Calculated properties

Crystal & System & Functional & Remark & log10 of the net rate per site in s⁻¹ at 150 °C, for this reaction in the absence of competing ones & log10 of the net rate per site in s⁻¹ at 250 °C, for this reaction in the absence of competing ones & log10 of the net rate per site in s⁻¹ at 350 °C, for this reaction in the absence of competing ones \\
\hline
amorphous SiO2 with 4.1 OH per nm² & reaction O-[C3H9Si]* + Ru(EtCp)2 → O-Ru(EtCp)* + [C3H9Si]EtCp (Ru(EtCp)2 = bis(ethylcyclopentadienyl)ruthenium) at a full inhibitor layer of (dimethylamino)trimethylsilane (bound by SiMe3(NMe2) + H* → SiC3H9* + C2H7N; 2.8 per nm²), 1.45 nm² cell, gas at 10 Pa & transition-state theory on ωB97M-V//r2SCAN+rVV10 & not checked against measurements; from a constrained structure, not a true saddle; one patch of a glass that a learned potential made; the final products' energy is unknown; the slab has a lower form; with estimated vibrations & -55.0 & -45.1 & -38.4 \\
bare (110) face of tungsten & reaction HfCp(NMe2)3 → Hf(C5H5)(NMe2)2* + NMe2* (HfCp(NMe2)3 = (cyclopentadienyl)tris(dimethylamido)hafnium) at a full inhibitor layer of octylphosphonic acid (bound by OctPO3H2 → PC8H18O3* + ½ H2; 5.4 per nm²), 1.48 nm² surface unit cell, gas-phase pressure of 10 Pa & transition-state theory on rev-vdW-DF2//r2SCAN+rVV10 & not checked against measurements; a structure isn't fully relaxed; a surface atom is drawn up, over an unknown barrier; from a constrained structure, not a true saddle; its electronic state is in doubt; the final products' energy is unknown; with estimated vibrations & -168.3 & -137.5 & -116.6 \\
amorphous Al2O3 with 7.2 OH per nm² & reaction O-H* + MoCp2H2 → O-MoH2(C5H5)* + CpH (MoCp2H2 = bis(cyclopentadienyl)dihydridomolybdenum) at a full inhibitor layer of (dimethylamino)trimethylsilane (bound by SiMe3(NMe2) + H* → SiC3H9* + C2H7N; 2.7 per nm²), 1.11 nm² cell, gas at 10 Pa & transition-state theory on rev-vdW-DF2//r2SCAN+rVV10 & not checked against measurements; from a constrained structure, not a true saddle; one patch of a glass that a learned potential made; the final products' energy is unknown; the slab has a lower form; with estimated vibrations & -47.2 & -38.3 & -32.3 \\
bare (110) face of molybdenum & reaction [C4H9S]* + AlEt3 → Et* + [C4H9S]AlEt2 (AlEt3 = triethylaluminium) at a full inhibitor layer of butanethiol (bound by BuSH → C4H9S* + ½ H2; 5.9 per nm²), 1.54 nm² surface unit cell, gas-phase pressure of 10 Pa & transition-state theory on optB88-vdW//r2SCAN+rVV10 & not checked against measurements; from a constrained structure, not a true saddle; the final products' energy is unknown; with estimated vibrations & -42.5 & -35.0 & -29.8 \\